DFT results

methylated amorphous SiO<sub>2</sub> with 2.8 Si-CH<sub>3</sub>/nm² and 1.4 OH/nm² (model of SiOCH), reaction tBuCOOH → O2CtBu* + H* (by O-H scission, opening one of the surface's Si-O bonds; tBuCOOH = pivalic acid), 1.45 nm² of surface per supercell by r²SCAN+rVV10 (remark: one patch of a glass that a learned potential made; the slab may have a lower form) -> d<sub>TS</sub>(H–O) of the bond formed in the reaction 1.04 Å, d<sub>TS</sub>(O–Si) of the bond formed in the reaction 1.75 Å, O–H separation at the saddle point for the bond that breaks 1.42 Å, O–Si separation at the saddle point for the bond that breaks 2.20 Å, lower bound on ν<sub>imag</sub> of the transition state 80 1/cm
a-Al<sub>2</sub>O<sub>3</sub> with an OH site density of 7.2 sites/nm², reaction PhCOOH → C7H5O2* + H* (by O-H scission; PhCOOH = benzoic acid), 1.11 nm² of surface per supercell by r²SCAN+rVV10 (remark: one patch of a glass that a learned potential made; other bonds change too; the slab has a lower form) -> d<sub>TS</sub>(H–O) of the bond formed in the reaction 1.22 Å, d<sub>TS</sub>(O–Al) of the bond formed in the reaction 1.89 Å, O–H separation at the saddle point for the bond that breaks 1.23 Å, lower bound on ν<sub>imag</sub> of the transition state 523 1/cm
amorphous HfO2 with 6.7 OH per nm², reaction C3H9OSi* + H2 → C3H10OSi + H* at a full inhibitor layer of (dimethylamino)trimethylsilane (bound by SiMe3(NMe2) + H* → SiC3H9* + C2H7N; 2.5 per nm²), 1.19 nm² cell by r²SCAN+rVV10 (remark: one patch of a glass that a learned potential made) -> d<sub>TS</sub>(H–O) of the bond formed in the reaction 1.11 Å, d<sub>TS</sub>(H–Hf) of the bond formed in the reaction 2.04 Å, transition-state distance of the cleaved H-H bond 1.11 Å, O–Hf separation at the saddle point for the bond that breaks 2.39 Å, lower bound on ν<sub>imag</sub> of the transition state 92 1/cm, ΔE<sub>ZPE</sub> of the transition state with respect to the isolated reactants 0.14 eV